CuAgCdGeSTe3 [P1] by DFT-PBEsol -> Cu₂CdGeSTe₃–Ag₂CdGeSTe₃ mixing energy (Cm endmembers as reference) -1.357 meV per atom
Cd₂AgCu₃Ge₂S₂Te₆ [P1] by DFT-HSE06 -> Cu₂CdGeSTe₃–Ag₂CdGeSTe₃ mixing energy (Cm endmembers as reference) 4.149 meV per atom